DFT results

formula, space group, method, net magnetic moment μ [μ_B/atom]
TiGa2Sn2, Amm2, r2SCAN, 0.00